First-principles data

crystal	case	functional	remark	mean energy of the lowest Ti d resonance in the conduction band relative to the VBM [eV]	lower band edge of the lowest Ti d resonance in the conduction band, referenced to the valence band maximum [eV]	E_top of the lowest Ti d level in the CB above Ev [eV]	occupancy of the lowest-energy Ti d-like state in the CB [%]	Ti-projected weight of the lowest Ti d state in the conduction band [%]
Zn2SnO4 (P4122) doped to 3.1×10²¹ cm⁻³ with Ti on the Sn sublattice (25% of sites)	periodic array of neutral dopants, at the undoped r2SCAN lattice, no spin-orbit coupling	HSE06 on r2SCAN geometries	not checked against measurements	4.96	4.62	5.34	0.0	81